Calculated properties

hexagonal GaN, Li_Ga, charge +1, spin 3/2, about Cs symmetry, nucleus: Ga with 4 N at 1.92 to 1.96 Å, 3.84 Å from the atom with the most spin, mean of 3 alike by HSE06 (remark: a lower, rearranged state exists; the ground state is unsure; the isotropic part lacks core polarization) => isotropic hyperfine parameter a(⁶⁹Ga) -12.2 MHz, ⁶⁹Ga anisotropic hyperfine parameter b (A∥ = a + 2b) 0.61 MHz
aqueous conversion of [Ti(C4H5NO4)(OH)2(H2O)] (distorted octahedral, singlet, ligand bound by 1 amine N and 2 carboxyl O) to [Ti(C4H5NO4)(OH)2] (square pyramidal, singlet, ligand bound by 1 amine N and 2 carboxyl O), balanced by liquid water; ligand, in any protonation state: iminodiacetate by ωB97M-V/SMD//B3LYP-D4 with no outer waters (remark: not checked against measurements) => ΔG°(25 °C) 12.3 kJ/mol
amorphous In-Ga-Zn oxide (In:Ga:Zn = 1:4:1), Ga atom (bonded to 5 O; 3.43 Å from the defect) at an O vacancy holding two H (charge +2; as one H on metal and a hydroxyl; the missing O was bonded to 1 In and 2 Ga; nearest metals Ga at 1.6 Å, Ga at 2.0 Å, In at 2.6 Å, Ga at 3.2 Å and Ga at 3.3 Å) by LAK on r2SCAN geometries (remark: such values missed their lab check; a learned potential made the glass; the sign means little, as η is near 1) => nuclear quadrupole coupling constant C_Q of ⁷¹Ga -16.0 MHz
gas-phase reaction Ga(OMe) → GaH + HCHO by ωB97M(2)//PBE0-D3(BJ) (remark: not checked against measurements) => ΔH(298 K) of reaction 218.5 kJ/mol
bare RuAl (110) substrate, C atom (bonded to 3 H and Ga) of intact adsorbed GaMe3, coverage 1.00 per nm² by r2SCAN ΔSCF on r2SCAN+rVV10 geometries (remark: its lab check passed, but had no case like this; at best metastable, as a reacted form is lower) => EB(C 1s) (EF = 0, calibrated to one experimental line) 283.21 eV
a-InGaZnO4 at a low density of 5.24 g/cm³, In atom (neighbours O at 2.12, 2.18, 2.19, 2.28 and 2.50 Å; H at 1.83 Å; nearest metal Ga at 2.92 Å; 1.83 Å from the defect) at interstitial H (charge -1; as H on metal; nearest metals In at 1.8 Å, Zn at 2.0 Å, Zn at 2.4 Å, Zn at 2.5 Å and In at 3.2 Å) by LAK on r2SCAN geometries (remark: such values missed their lab check, which had only other elements; a learned potential made the glass; usually not the lowest form at this charge) => nuclear quadrupole interaction constant C_Q(¹¹⁵In) -254 MHz, electric field gradient asymmetry parameter 0.41
the extrinsic stacking fault on (1 1 1) with displacement vector 1/6[1 1 -2] on each of two planes in fcc Al by PBEsol + Landauer transport (remark: the same calculation in r2SCAN missed its lab check) => areal resistance 0.117 fΩ m², electron reflection coefficient R (mean) 14.7 %, specific Landauer conductance (per unit area) 1.257 ×10¹⁵ S/m²
a-SiO2 with an OH site density of 4.1 sites/nm², (benzene)(1,3-cyclohexadiene)ruthenium adsorbed on a full inhibitor layer of acetic acid (bound by AcOH + OH* → C2H3O2* + H2O; 3.4 per nm²), 1.45 nm² cell by r2SCAN+rVV10 (remark: not checked against measurements; one patch of a glass that a learned potential made; the slab has a lower form) => non-dissociative adsorption energy (negative if bound) -0.74 eV